Th diffusion along the coincidence interface of Ir(111) with Si-terminated 3C-SiC(111), matched at 4:3 surface cells, rotated by 30°, SiC strained by 1.9% and 1.9% by DFT-PBEsol (remark: the same calculation in r2SCAN missed its lab check; an idealized interface) -> substitutional Th energy relative to the most stable Th site there 0.00 eV, energy difference between the substitutional Th–vacancy pair on Ir sites and the most stable state of Th there 0.68 eV
bare Cu(111), Ge atom (bonded to 4 N) of intact adsorbed Ge(NMe2)4, coverage 1.14 per nm² by r2SCAN ΔSCF on r2SCAN+rVV10 geometries (remark: not checked against measurements; a 3p hole stands in for the 3d one; the hole is probably overscreened in this small cell) -> core-level Ge 3d5/2 binding-energy shift (relative to Ge bonded to 4 N in gaseous Ge(NMe2)4, after adding the adsorbate-free surface's work function) 0.79 eV, final-state (screening) part of the Ge 3d5/2 shift (relative to Ge bonded to 4 N in gaseous Ge(NMe2)4, after adding the adsorbate-free surface's work function) -1.57 eV
polar o-HfO2 with 6.25% of the cations replaced by Er and 1.56% of the O sites left vacant as compensation, (001) film at +2% biaxial strain, one quasi-random Hf30Er2O63 cell, uniform polarization reversal with the polar and spacer layers swapping roles by HSE06 on r2SCAN+rVV10 geometries (remark: 4f levels left out) -> theoretical band gap (at the transition state) 5.02 eV
the gas-phase dissociative ionization e⁻ + Ti(MeCp)H3 → TiH3 + MeCp⁺ + 2 e⁻ by CCSD(T)//ωB97X-D3(BJ) (remark: not checked against measurements; some of this molecule's thresholds have a large triples correction; a ground state's spin is unsure) -> thermochemical threshold at 0 K 12.37 eV